Calculated properties

crystal, symmetry, method, remark, "energy of mixing ΔE_mix (reference states: Zr3SiO8 and Hf3SiO8, both in space group I-42m) [meV per atom]"
Hf2ZrSiO8, "I-4, tetragonal", r²SCAN+D3(BJ), doubtful: it includes the strain energy of another functional's geometry, -0.059